First-principles data

Q: What does MACE-MPA-0 (machine-learned potential) give for Ba$_{3}$SrZr$_{2}$Sn$_{2}$O$_{12}$ (No. 107) (remark: doubtful: the cell and its end members may not have kept one structure)?
A: The energy of mixing from Ba2ZrSnO6 and Sr2ZrSnO6 in the P4/mmm structure is 0.603 meV/atom.